Simulation summary

formula & space group & functional & magnetic moment [μB/atom] \\
\hline
Hf2TiO6 & I41/a, No. 88 & r2SCAN & 0.00 \\
Mg3AlHfTi3N8 & R-3m, No. 166 & PBEsol & 0.00 \\